Computed values

crystal; system; method; remark; electrons donated by the defect to the electrode (Bader); charge state of the H atom by Bader charge partitioning [e]
interstitial H in a TiN(111)/a-HfO₂/TiN(111) stack with an excess of 5.2 O per nm²; separation of 0.9 Å from the electrode's top atomic plane facing interface 1, areal concentration 8.6×10¹³ cm⁻²; DFT-PBEsol; one site in one model; -0.20; -0.60